- Na₄SnP₂ [R3̄m]: DFT-LDA density of states within about 0.2 eV of the Fermi energy 0.431 states/eV per atom
- FePt₂Pd₆ [C2/m], +1.5% [001]/[010] shear strain: HSE06 hybrid DFT density of states within about 0.2 eV of the Fermi energy 0.483 states/eV per atom, electron spin polarization in an energy window around EF -49.97 %, maximum spin magnetic moment on a single atom 3.827 μ_B
- Mn3Co3Ni2 [Immm]: DFT-LDA density of states within about 0.2 eV of the Fermi energy 1.277 states/eV per atom, electron spin polarization in an energy window around EF 31.56 %, maximum spin magnetic moment on a single atom 2.441 μ_B
- VO₂ [Fm3̄m]: optB86b-vdW density of states within about 0.2 eV of the Fermi energy 0.675 states/eV per atom, average vF 1.432 10⁵ m/s, electron spin polarization in an energy window around EF 100 %, maximum spin magnetic moment on a single atom 1.105 μ_B
- Hf₃Rh₄Ni [P4/mmm]: r2SCAN meta-GGA (remark: doubtful: the average over energy may be far from the value at the Fermi level itself, and can even change the other way) density of states within about 0.2 eV of the Fermi energy 0.381 states/eV per atom
- Mo3Co3Ru [R3m], at 8 GPa: DFT (PBEsol) density of states within about 0.2 eV of the Fermi energy 1.211 states/eV per atom, electron spin polarization in an energy window around EF -6.97 %, maximum spin magnetic moment on a single atom 0.784 μ_B
- TiRhPtCu [Pmmm], under 4.5 GPa: r2SCAN+D3(BJ)-ATM density of states within about 0.2 eV of the Fermi energy 0.192 states/eV per atom, average vF 4.364 10⁵ m/s
- ordered Hf₀.₅Zr₀.₅IrCoIn [P4̄m2]: PBEsol+SOC density of states within about 0.2 eV of the Fermi energy 0.390 states/eV per atom, maximum spin magnetic moment on a single atom 0.966 μ_B, largest single-atom μ_orb (magnitude) 0.026 μ_B